Calculated properties

Ga1 Mn2 Nb1 [P4/mmm] | DFT (r2SCAN) | ⟨ε2^inter⟩ (800–2500 nm): 24
Pd2Au5Al [Pbam] | DFT (r2SCAN) | calculated fundamental gap including spin–orbit effects: 0.00 eV
Ba2 Ca1 Cu2 Mo1 O8 [P4/mmm] | r2SCAN+U | Ba 5p electron count per atom (filled states): 5.9 | EF-referenced center of mass of the occupied Ba 5p partial DOS: -11.39 eV | Cu 3d electron count per atom (filled states): 9.2 | EF-referenced center of mass of the occupied Cu 3d partial DOS: -3.72 eV | Mo 4d electron count per atom (filled states): 3.4 | EF-referenced center of mass of the occupied Mo 4d partial DOS: -5.58 eV
α-Pb3V2O8 [C2] | DFT (r2SCAN) | Bader partial charge averaged over Pb sites: 1.48 e | Bader partial charge averaged over V sites: 2.23 e | Bader partial charge averaged over O sites: -1.11 e
Al4 Ir4 Sr3 [I-43m] | DFT (r2SCAN) (remark: metallic, and in good metals electrons carry most of the heat) | K/μ: 2.39 | longitudinal wave speed cL: 4.46 km s⁻¹ | sound velocity vT (shear mode): 2.31 km s⁻¹ | mean sound velocity vm: 2.59 km s⁻¹ | characteristic Debye temperature Θ: 278 K | minimum phonon thermal conductivity: 0.66 W/m-K
Mg2Rh3Ga [Cmmm] | DFT (r2SCAN) | density of states at the Fermi energy: 0.34 per eV per atom
ZnNiP2O7 [P-1] | r2SCAN+U | main component Vzz of the EFG tensor at Zn: 5.09 ×10²¹ V/m² | asymmetry parameter of the electric field gradient at Zn: 0.73 | Zn quadrupolar coupling magnitude: 15.0 MHz | highest Zn NQR frequency: 4.15 MHz | main component Vzz of the EFG tensor at Ni: 6.03 ×10²¹ V/m² | asymmetry parameter of the electric field gradient at Ni: 0.06
Ba3 Mn1 O9 Sn2 [P-3m1] | r2SCAN+U | shear elastic modulus: 107 GPa | Young's modulus: 262 GPa | Poisson ratio: 0.23 | density: 7.04 g/cm³ | bulk modulus B: 160 GPa | elastic anisotropy (universal index): 0.02
Bi3 Pd12 Ti1 [P4/mmm] | DFT (r2SCAN) | formation energy from the elements: -0.3 eV per atom
Ni2 Pt1 Ta2 [P4/mbm] | DFT (r2SCAN) | Drude plasma frequency: 3.96 eV | rms electron group velocity at EF: 3.86 ×10⁵ m/s | figure of merit ρ0λ: 12.6 ×10⁻¹⁶ Ω m² | min. plasma freq.: 2.73 eV | maximum plasma frequency: 5.66 eV | ρλ along the most favorable axis: 6.19 ×10⁻¹⁶ Ω m²
La2Ni2Zn [C2/c] | DFT (r2SCAN) | Drude plasma frequency: 2.66 eV | rms electron group velocity at EF: 2.91 ×10⁵ m/s | figure of merit ρ0λ: 21.6 ×10⁻¹⁶ Ω m² | min. plasma freq.: 2.28 eV | maximum plasma frequency: 3.02 eV | ρλ along the most favorable axis: 16.8 ×10⁻¹⁶ Ω m²
Ba1 Cl9 Cs3 Pb2 [P-3m1] | r2SCAN shifted to the HSE06 gap + spin-orbit coupling | no(589 nm): 1.84 | refractive index nc at 589 nm: 1.85